First-principles data

Formula, Symmetry, System, Method, Remark, ²⁷Al Fermi contact coupling A_iso [MHz], b(²⁷Al) = (A∥ − A_iso)/2 [MHz]
θ-aluminum oxide, "C2/m, monoclinic", "pair made of a fluorine-for-oxygen substitution and the hydrogen interstitial (F_O–H_i), charge +1, spin 1/2, on the O site with 3 Al at a mean 1.83 Å, about C1 symmetry, nucleus: Al with 3 O at 1.73 to 1.77 Å, 1 F at 1.86 Å and 1 H at 1.98 Å, 1.98 Å from the atom with the most spin", DFT-HSE06, this charge is never the stable one; the isotropic part lacks core polarization, 53.2, 10.7
aluminum nitride, -, "pair made of a hafnium-for-aluminum substitution and a nitrogen vacancy (HfAl–VN), charge +1, spin 1/2, about Cs symmetry, nucleus: Al with 3 N at 1.86 to 1.89 Å, 2.98 Å from the atom with the most spin", DD-PBE0 on HSE06 geometries, the isotropic part lacks core polarization, -28.7, -2.14
HfZrO4, Pc, "Al on Hf's site next to C on O's site, polar orthorhombic phase, Hf and Zr in alternate (001) planes, charge 0, spin 1/2, on the O site with 2 Hf and 1 Zr at a mean 2.11 Å, about C1 symmetry, nucleus: Al with 3 O at 1.77 to 1.85 Å and 1 C at 1.93 Å, part of the defect, 1.93 Å from the atom with the most spin", PBEsol on HSE06 geometries, the isotropic part lacks core polarization, -42.3, 1.70
4H-silicon carbide, "P63mc, hexagonal", "pair made of an aluminum-for-silicon substitution and an aluminum-for-silicon substitution (AlSi–AlSi), 4H polytype, charge -1, spin 1/2, on the hexagonal site of Si and the hexagonal site of Si, about Cs symmetry, nucleus: Al with 4 C at 1.96 to 2.01 Å, part of the defect, 2.0 Å from the atom with the most spin, mean of 2 alike", DFT-HSE06, the isotropic part lacks core polarization, -34.2, 9.18
quartz-type germania, -, "pair made of an aluminum-for-germanium substitution and an yttrium-for-germanium substitution (AlGe–YGe), charge -1, spin 1/2, about C1 symmetry, nucleus: Al with 4 O at 1.72 to 1.81 Å, part of the defect, 1.81 Å from the atom with the most spin", DD-PBE0 on HSE06 geometries, the isotropic part lacks core polarization, -28.3, 1.34
gallium(III) nitride, -, "pair made of an aluminum-for-gallium substitution and a cadmium-for-gallium substitution (AlGa–CdGa), charge 0, spin 1/2, about Cs symmetry, nucleus: Al with 4 N at 1.85 to 1.91 Å, part of the defect, 3.38 Å from the atom with the most spin", r²SCAN on HSE06 geometries, the isotropic part lacks core polarization, -2.36, -0.28
α-quartz silicon dioxide, -, "pair made of an aluminum-for-silicon substitution and a tin-for-silicon substitution (AlSi–SnSi), charge +1, spin 1, about C1 symmetry, nucleus: Al with 4 O at 1.67 to 1.81 Å, part of the defect, 1.81 Å from the atom with the most spin", DD-PBE0 on HSE06 geometries, "HSE06, which gave the structure, may spread the hole too far; the isotropic part lacks core polarization", -28.8, -0.79